Crystal & Symmetry & System & Method & N(E) within ~0.4 eV of E$_{F}$ [states/eV per atom] \\
\hline
trigonal CaMg$_{8}$Y$_{3}$ & P3m1 & neutral Y vacancy defect (VY) (next to 12 Mg and 4 Y), 36-atom cell & r²SCAN+rVV10 & 0.833 \\